Compound & System & Method & Remark & Result \\
\hline
hydroxylated monoclinic ZrO2(-111), with 2.3 terminal OH, 2.3 bridging OH and 2.3 H2O per nm² & C atom (in C2H6In; bonded to 3 H and In; one of 2 alike) of the adsorbed product of the step O-H* + InMe3 → O-InMe2* + CH4, coverage 0.75 per nm² & PBEsol ΔSCF on r²SCAN+rVV10 geometries & its lab check passed, but had no case like this; the product may have lower forms & core-level C 1s binding energy (from the vacuum level of the adsorbate-free surface, calibrated to one measured line) 288.81 eV \\
bare m-HfO2(-111) surface & C atom (bonded to 3 H and C; one of 4 alike) of intact adsorbed Si(OEt)4, coverage 0.76 per nm² & r²SCAN ΔSCF on r²SCAN+rVV10 geometries & its lab check passed, but had no case like this & core-level C 1s binding energy (from the vacuum level of the adsorbate-free surface, calibrated to one measured line) 290.44 eV \\
α-cristobalite SiO2(101) surface with 4.9 single silanol groups per nm² & C atom (in a molecule with no bond to the surface; bonded to 2 H, C and As; one of 3 alike) of intact adsorbed AsEt3, coverage 0.61 per nm² & HSE06 ΔSCF on r²SCAN+rVV10 geometries & its lab check passed, but had no case like this & core-level C 1s binding energy (from the vacuum level of the adsorbate-free surface, calibrated to one measured line) 289.99 eV \\
adsorbate-free Cu(111) & C atom (in C4H12N2Ti; bonded to 3 H and N; C-N 1.45 Å) of the adsorbed product of the step Ti(NMe2)3* → Ti(NMe2)2* + NMe2* (earlier: Ti(NMe2)4 dissociates at its bond to NMe2), coverage 1.14 per nm² & r²SCAN ΔSCF on r²SCAN+rVV10 geometries & its lab check passed, but had no case like this; the product may have lower forms & core-level C 1s binding energy (from the Fermi level, calibrated to one measured line) 285.99 eV \\
fluorinated anatase TiO2(101), with 5.2 terminal F and 5.2 bridging F per nm² & C atom (bonded to 3 H and C) of intact adsorbed EtOH, coverage 0.86 per nm² & HSE06 ΔSCF on r²SCAN+rVV10 geometries & its lab check passed, but had no case like this & core-level C 1s binding energy (from the vacuum level of the adsorbate-free surface, calibrated to one measured line) 291.31 eV \\
O-precovered Ru(0001) (0.25 ML, hcp sites, 2×2) & C atom (bonded to H and 2 C, and to Ru of the surface; C-C 1.44 to 1.45 Å, C-surface Ru 2.40 Å) of intact adsorbed CpH, coverage 0.99 per nm² & r²SCAN ΔSCF on r²SCAN+rVV10 geometries & its lab check passed, but had no case like this; a bond of the surface opens & core-level C 1s binding energy (from the Fermi level, calibrated to one measured line) 284.30 eV \\
dimerized (100) surface of Si0.5Ge0.5 with (2×1) periodicity and one chlorine atom adsorbed on each dimer atom & C atom (bonded to H and 2 C; one of 3 alike) of intact adsorbed pyridine, coverage 0.82 per nm² & PBEsol ΔSCF on r²SCAN+rVV10 geometries & one random arrangement of the alloy; a bond of the surface opens; less sure, as electrons probably drifted into a level that the hole pulls down & core-level C 1s binding energy (from the vacuum level of the adsorbate-free surface, calibrated to one measured line) 291.27 eV \\
hydroxylated SnO2(110) surface of rutile carrying 4.7 terminal plus 4.7 bridging OH per nm² & C atom (in CH4GaO; bonded to 3 H and Ga) of the adsorbed product of the step O-GaMe2* + H2O → O-GaMe(OH)* + CH4 (earlier: GaMe3 binds at O-H and loses Me as CH4), coverage 0.78 per nm² & HSE06 ΔSCF on r²SCAN+rVV10 geometries & its lab check passed, but had no case like this; the product may have lower forms & core-level C 1s binding energy (from the vacuum level of the adsorbate-free surface, calibrated to one measured line) 289.38 eV \\
clean surface of Al2O3 in the amorphous phase & C atom (in C2H3O2; bonded to 3 H and C) of reacted acetic acid (split into C2H3O2 (on Al) and H (on O)), coverage 0.90 per nm² & PBEsol ΔSCF on r²SCAN+rVV10 geometries & one small patch, and a learned potential made the glass; other products may be lower & core-level C 1s binding energy (from the vacuum level of the adsorbate-free surface, calibrated to one measured line) 290.99 eV \\
bare β-Si3N4(10-10) & C atom (bonded to 3 H and Si; C-Si 1.86 Å) of intact adsorbed SiMe3Cl, coverage 0.76 per nm² & r²SCAN ΔSCF on r²SCAN+rVV10 geometries & its lab check passed, but had no case like this; at best metastable, as a reacted form is lower & core-level C 1s binding energy (from the vacuum level of the adsorbate-free surface, calibrated to one measured line) 291.02 eV \\
non-crystalline Ta2O5 carrying 4.7 OH per nm² of surface & C atom (in C5H16NSi, which has no bond to the surface; bonded to 3 H and Si; one of 3 alike) of reacted SiMe3(NMe2) (turned into C5H16NSi (with H from the slab, with no bond to the surface)), coverage 0.79 per nm² & HSE06 ΔSCF on r²SCAN+rVV10 geometries & its lab check passed, but had no case like this; one small patch, and a learned potential made the glass; the surface is metastable, as it has a lower form; other products may be lower & core-level C 1s binding energy (from the vacuum level of the adsorbate-free surface, calibrated to one measured line) 289.83 eV \\
clean β-Ga2O3(010) surface & C atom (bonded to 3 H and Si; one of 3 alike) of intact adsorbed SiMe3Cl, coverage 0.73 per nm² & r²SCAN ΔSCF on r²SCAN+rVV10 geometries & its lab check passed, but had no case like this; the surface is metastable, as it has a lower form; at best metastable, as a reacted form is lower & core-level C 1s binding energy (from the vacuum level of the adsorbate-free surface, calibrated to one measured line) 290.83 eV \\
NH-terminated TiN(111) (1 ML of NH on the sites of the next N layer) & C atom (in C5H5Mg; bonded to H, 2 C and Mg; one of 5 alike) of the adsorbed product of the step N-H* + MgCp2 → N-Mg(C5H5)* + CpH, coverage 1.08 per nm² & RPBE ΔSCF on r²SCAN+rVV10 geometries & its lab check passed, but had no case like this; an idealized termination; the product may have lower forms; the hole is probably overscreened in this small cell & core-level C 1s binding energy (from the Fermi level, calibrated to one measured line) 285.04 eV \\
pristine (10-10)-oriented slab of wurtzite-phase ZnO & C atom (in C2H6Al; bonded to 3 H and Al) of the adsorbed product of the step AlMe3 → AlMe2* + Me*, coverage 0.75 per nm² & HSE06 ΔSCF on r²SCAN+rVV10 geometries & its lab check passed, but had no case like this; the product may have lower forms & core-level C 1s binding energy (from the vacuum level of the adsorbate-free surface, calibrated to one measured line) 288.71 eV \\
clean Cu2O(111) surface & C atom (in C5H8N2; bonded to 3 H and N; one of 2 alike) of reacted 1,3-dimethylimidazol-2-ylidene (turned into C5H8N2O (with O from the slab, with no bond to the surface)), coverage 0.81 per nm² & HSE06 ΔSCF on r²SCAN+rVV10 geometries & its lab check passed, but had no case like this; another termination may be more stable; the surface is metastable, as it has a lower form; includes a rearrangement of the slab; other products may be lower & core-level C 1s binding energy (from the vacuum level of the adsorbate-free surface, calibrated to one measured line) 291.79 eV \\
clean AlN(10-10) surface & C atom (in C2H5Zn; bonded to 3 H and C) of the adsorbed product of the step ZnEt2 → ZnEt* + Et*, coverage 1.08 per nm² & r²SCAN ΔSCF on r²SCAN+rVV10 geometries & its lab check passed, but had no case like this; the product may have lower forms & core-level C 1s binding energy (from the vacuum level of the adsorbate-free surface, calibrated to one measured line) 290.11 eV \\
adsorbate-free Co(0001) & C atom (bonded to H, 2 C and Hf; one of 10 alike) of intact adsorbed HfCp2Cl2, coverage 1.19 per nm² & RPBE ΔSCF on r²SCAN+rVV10 geometries & its lab check passed, but had no case like this; the hole is probably overscreened in this small cell; a charge-transfer final state, so the main line may lie higher & core-level C 1s binding energy (from the Fermi level, calibrated to one measured line) 285.04 eV \\
4H-SiC (11-20), clean & C atom (bonded to H and 2 C, and to Si of the surface) of intact adsorbed acetylacetone (enol), coverage 0.93 per nm² & HSE06 ΔSCF on r²SCAN+rVV10 geometries & at best metastable, as a reacted form is lower & core-level C 1s binding energy (from the vacuum level of the adsorbate-free surface, calibrated to one measured line) 289.09 eV; core-level C 1s binding-energy shift (relative to the substrate's own line) 1.19 eV \\
clean diamond(100)-(2×1) surface with symmetric dimers & surface C atom (bonded to H and 3 C; 0.1 Å above the adsorbate-free surface's top heavy atom) beside reacted H2O (split into OH (on C) and H (on C)), coverage 0.99 per nm² & HSE06 ΔSCF on r²SCAN+rVV10 geometries & other products may be lower & core-level C 1s binding energy (from the vacuum level of the adsorbate-free surface, calibrated to one measured line) 290.53 eV; core-level C 1s binding-energy shift (relative to the substrate's own line) -0.47 eV \\
adsorbate-free Ir(111) & C atom (bonded to H, O and 2 C; one of 4 alike) of intact adsorbed Ti(OiPr)4, coverage 0.63 per nm² & RPBE ΔSCF on r²SCAN+rVV10 geometries & its lab check passed, but had no case like this & core-level C 1s binding energy (from the Fermi level, calibrated to one measured line) 285.80 eV \\
adsorbate-free Mo(110) & C atom (in C2H6FSi; bonded to 3 H and Si) of reacted SiMe3F (split into C2H6FSi (on Mo) and CH3 (on Mo)), coverage 0.89 per nm² & r²SCAN ΔSCF on r²SCAN+rVV10 geometries & its lab check passed, but had no case like this; other products may be lower & core-level C 1s binding energy (from the Fermi level, calibrated to one measured line) 284.30 eV \\
GaAs(100)-(2×2), ending in As dimers with one H each & C atom (in C5H16NSi, which has no bond to the surface; bonded to 3 H and Si; C-Si 1.85 Å; one of 2 alike) of reacted SiMe3(NMe2) (turned into C5H16NSi (with H from the slab, with no bond to the surface)), coverage 0.78 per nm² & PBEsol ΔSCF on r²SCAN+rVV10 geometries & its lab check passed, but had no case like this; other products may be lower & core-level C 1s binding energy (from the vacuum level of the adsorbate-free surface, calibrated to one measured line) 289.72 eV \\
pristine p(2×2)-reconstructed Ge(100) with buckled dimers & C atom (bonded to 3 H and C) of intact adsorbed EtCOOH, coverage 0.78 per nm² & PBEsol ΔSCF on r²SCAN+rVV10 geometries & - & core-level C 1s binding energy (from the vacuum level of the adsorbate-free surface, calibrated to one measured line) 290.12 eV \\
adsorbate-free Ti(0001) & C atom (in C4MoO4; bonded to O and Mo, and to 3 Ti of the surface; one of 3 alike) of reacted Mo(CO)6 (split into C4MoO4 (on Ti), C (on Ti), O (on Ti) and CO (on Ti)), coverage 0.84 per nm² & RPBE ΔSCF on r²SCAN+rVV10 geometries & its lab check passed, but had no case like this; other products may be lower & core-level C 1s binding energy (from the Fermi level, calibrated to one measured line) 284.04 eV \\